First-principles data

r2SCAN meta-GGA gives Pd4ScLa2Si3 (space group P-4m2) an elastic constant (C11) of 157 GPa, an elastic constant (C12) of 86.1 GPa, an elastic constant (C13) of 103 GPa, an elastic constant (C33) of 136 GPa, an elastic constant (C44) of 43.7 GPa and an elastic constant (C66) of 34.7 GPa.
r2SCAN meta-GGA predicts that Al5Pt4Sr2 (space group Fmmm) has an elastic constant (C11) of 117 GPa, an elastic constant (C12) of 61.9 GPa, an elastic constant (C13) of 75.0 GPa, an elastic constant (C22) of 82.4 GPa, an elastic constant (C23) of 91.5 GPa and an elastic constant (C33) of 155 GPa.